{"compound": "amorphous Al2O3 with 7.2 OH per nm²", "system": "reaction MoCl5 → MoCl4* + Cl* at a full inhibitor layer of HCOOH (bound by HCOOH + OH* → CHO2* + H2O; 4.5 per nm²), less one molecule per cell,, 1.11 nm² cell, gas at 10 Pa", "method": "transition-state theory on HSE06-D3(BJ)//r2SCAN+rVV10", "remark": "not checked against measurements; from a constrained structure, not a true saddle; one patch of a glass that a learned potential made; the slab has a lower form; with estimated vibrations", "decadic logarithm of the rate coefficient in s⁻¹ for reaction out of the adsorbed state at 400 °C": -3.5}
{"compound": "amorphous SiO₂ surface bearing 4.1 OH groups per nm²", "system": "reaction [C2H3O2]* + HfI4 → I* + [C2H3O2]HfI3 at a full inhibitor layer of acetic acid (bound by AcOH + OH* → C2H3O2* + H2O; 3.4 per nm²), surface cell area 1.45 nm², p = 10 Pa", "method": "transition-state theory on ωB97M-V//r2SCAN+rVV10", "remark": "not checked against measurements; one patch of a glass that a learned potential made; the slab has a lower form; with estimated vibrations", "decadic logarithm of the rate coefficient in s⁻¹ for reaction out of the adsorbed state at 250 °C": -6.9}
{"compound": "a-Si₃N₄ with 4.3 NH₂/nm² and 4.3 NH/nm²", "system": "reaction N-H* + Ru(tmm)(CO)3 → N-Ru(CO)3(tmm·H)* (Ru(tmm)(CO)3 = tricarbonyl(trimethylenemethane)ruthenium) at a full inhibitor layer of methanesulfonic acid (bound by MeSO3H + NH2* → CH3SO3* + NH3; 3.4 per nm²), less one molecule per cell,, surface cell area 1.16 nm², p = 10 Pa", "method": "transition-state theory on ωB97M-V//r2SCAN+rVV10", "remark": "not checked against measurements; its edge-sharing tetrahedra may be unusually reactive; one patch of a glass that a learned potential made; the slab has a lower form; with estimated vibrations", "decadic logarithm of the rate coefficient in s⁻¹ for reaction out of the adsorbed state at 250 °C": -6.2}
{"compound": "clean W(110)", "system": "reaction AlEt3 → AlEt2* + Et* (AlEt3 = triethylaluminium), surface cell area 1.13 nm², p = 10 Pa", "method": "transition-state theory on optB88-vdW//r2SCAN+rVV10", "remark": "r2SCAN+rVV10 missed its lab check on sticking probabilities; a lower path may exist; a lower, reacted state exists; the saddle may be that of another motion", "decadic logarithm of the rate coefficient in s⁻¹ for reaction out of the adsorbed state at 250 °C": 12.8}
{"compound": "amorphous HfO₂ surface bearing 6.7 OH groups per nm²", "system": "reaction WF6 → WF5* + F*, surface cell area 1.19 nm², p = 10 Pa", "method": "transition-state theory on optB88-vdW//r2SCAN+rVV10", "remark": "r2SCAN+rVV10 missed its lab check on sticking probabilities; a higher saddle may lie on the way; includes a rearrangement of the surface; one patch of a glass that a learned potential made; other bonds change too", "decadic logarithm of the rate coefficient in s⁻¹ for reaction out of the adsorbed state at 250 °C": 6.4}
{"compound": "bare Ru(0001)", "system": "reaction HfCp(NMe2)3 → C11H22HfN3* + H* (by C-H scission; HfCp(NMe2)3 = (cyclopentadienyl)tris(dimethylamido)hafnium) at a full inhibitor layer of 1,2,4-triazole (bound by triazole → C2H3N3*; 3.8 per nm²), less one molecule per cell,, 1.57 nm² cell, gas at 10 Pa", "method": "transition-state theory on rev-vdW-DF2//r2SCAN+rVV10", "remark": "not checked against measurements; with estimated vibrations", "decadic logarithm of the rate coefficient in s⁻¹ for reaction out of the adsorbed state at 250 °C": 1.6}